* Hf3Zn2Sn [P4/mmm]: PBEsol+SOC calculated band gap 0.00 eV
* HfNbTi2C4 [P2/m]: PET-OMat-S (machine-learned potential) energy of formation -0.82 eV/atom
* Pd5InSb [P4/mmm]: r2SCAN+rVV10 density of states within about 0.2 eV of the Fermi level 0.186 states/eV per atom
* Au2HgSnS3Te [Cm]: WC volume 25.4 Å³/atom
* ordered Ba0.5Sr0.5PdP [P-3m1]: PET-OMat-S (machine-learned potential) volume 23.6 Å³/atom
* K2MgH3F [Immm], (001)-plane biaxial strain: +2%: PET-MAD-S 1.6 (machine-learned potential) volume 15.9 Å³/atom
* LaCu2Ga3 [P6/mmm], (10-10)-plane biaxial strain: +1.6%: HISS density of states within about 0.2 eV of the Fermi level 0.221 states/eV per atom, energy relative to the unstrained cell 4.779 meV/atom, mean in-plane stress, positive in tension 2.782 GPa
* Cu6InSn [Fm-3m], constrained to the Ag6InSn lattice: MS2 calculated band gap 0.00 eV